DFT results

bare cubic TaN(100), distorted, Ta atom (bonded to 5 N, and to N of the surface) of intact adsorbed Ta(NMe2)5, coverage 0.65 per nm² by PBEsol ΔSCF on r2SCAN+rVV10 geometries (remark: its lab check passed, but had no case like this; the thin slab distorts; the surface is metastable, as it has a lower form; partly dissociated, with a bond stretched by over 18%; the slab is probably too thin, so it may be 0.4 eV off; less sure for a transition metal in a compound) => Ta 4f7/2 binding energy shift relative to the substrate peak 0.27 eV
pristine MgO (100) facet, Ta atom (bonded to 5 Cl, and to O of the surface) of intact adsorbed TaCl5, adsorbate coverage of 0.71 per nm² by HSE06 ΔSCF on r2SCAN+rVV10 geometries (remark: not checked against measurements; a bond of the surface opens; less sure, as electrons probably drifted into a level that the hole pulls down; less sure for a transition metal in a compound) => Ta 4f7/2 CLS relative to Ta coordinated to 5 Cl in an isolated TaCl$_{5}$ molecule -2.44 eV
amorphous Ta2O5 with 4.7 OH per nm², Ta atom (in C6H18N3Ta; bonded to 3 N, and to 2 O of the surface) of the adsorbed product of the step O-H* + O-Ta(NMe2)4* → (O)2Ta(NMe2)3* + HNMe2 (earlier: Ta(NMe2)5 binds at O-H and loses NMe2 as HNMe2), coverage 0.79 per nm² by r2SCAN ΔSCF on r2SCAN+rVV10 geometries (remark: its lab check passed, but had no case like this; one small patch, and a learned potential made the glass; the surface is metastable, as it has a lower form; the product may have lower forms; less sure for a transition metal in a compound) => Ta 4f7/2 binding energy shift relative to the substrate peak -0.80 eV, initial-state component of the Ta 4f7/2 binding energy shift with respect to the substrate line -0.76 eV, final-state contribution to the Ta 4f7/2 core-level shift relative to the substrate peak -0.04 eV
bare Ge(100), with buckled dimers (p(2×2)), Ta atom (in C8H24N4Ta; bonded to 4 N, and to Ge of the surface) of the adsorbed product of the step Ta(NMe2)5 → Ta(NMe2)4* + NMe2*, coverage 0.78 per nm² by PBEsol ΔSCF on r2SCAN+rVV10 geometries (remark: not checked against measurements; the product may have lower forms; less sure, as electrons probably drifted into a level that the hole pulls down; less sure for a transition metal in a compound) => Ta 4f7/2 XPS shift relative to Ta bonded to 5 N in pentakis(dimethylamido)tantalum vapor 0.23 eV
clean NiSi(010) slab (Miller indices referred to the Pnma cell with b shortest), Ta atom (bonded to 4 N) of intact adsorbed Ta(NtBu)(NEt2)3, adsorbate coverage of 0.44 per nm² by r2SCAN ΔSCF on r2SCAN+rVV10 geometries (remark: not checked against measurements; the thin slab distorts; the surface is metastable, as it has a lower form; less sure for a transition metal in a compound) => core-level Ta 4f7/2 binding-energy shift (relative to Ta bonded to 4 N in gaseous Ta(NtBu)(NEt2)3, after adding the adsorbate-free surface's work function) 0.29 eV, initial-state part of the Ta 4f7/2 shift (relative to Ta bonded to 4 N in gaseous Ta(NtBu)(NEt2)3, after adding the adsorbate-free surface's work function) 2.04 eV, final-state (screening) part of the Ta 4f7/2 shift (relative to Ta bonded to 4 N in gaseous Ta(NtBu)(NEt2)3, after adding the adsorbate-free surface's work function) -1.75 eV
low-cristobalite SiO$_{2}$ (101) facet terminated by single silanols at 4.9/nm², Ta atom (in Cl3H2NTa; bonded to N and 3 Cl, and to 2 O of the surface) of the adsorbed product of the step O-TaCl4* + NH3 → O-TaCl3(NH2)* + HCl (earlier: TaCl5 binds at O-H and loses Cl as HCl), adsorbate coverage of 0.61 per nm² by PBEsol ΔSCF on r2SCAN+rVV10 geometries (remark: not checked against measurements; the product may have lower forms; less sure for a transition metal in a compound) => Ta 4f7/2 CLS relative to Ta coordinated to 5 Cl in an isolated TaCl$_{5}$ molecule -1.16 eV
pristine GaAs (110) facet, Ta atom (bonded to 5 N, and to As of the surface) of intact adsorbed Ta(NMe2)5, adsorbate coverage of 0.74 per nm² by HSE06 ΔSCF on r2SCAN+rVV10 geometries (remark: not checked against measurements; less sure for a transition metal in a compound) => Ta 4f7/2 XPS shift relative to Ta bonded to 5 N in pentakis(dimethylamido)tantalum vapor 0.27 eV
F-terminated m-HfO$_{2}$($\bar{1}$11) (18.3 F nm⁻²), Ta atom (bonded to 5 N) of intact adsorbed Ta(NMe2)5, adsorbate coverage of 0.76 per nm² by PBEsol ΔSCF on r2SCAN+rVV10 geometries (remark: not checked against measurements; the surface is metastable, as it has a lower form; a bond of the surface opens; less sure for a transition metal in a compound) => Ta 4f7/2 XPS shift relative to Ta bonded to 5 N in pentakis(dimethylamido)tantalum vapor 3.42 eV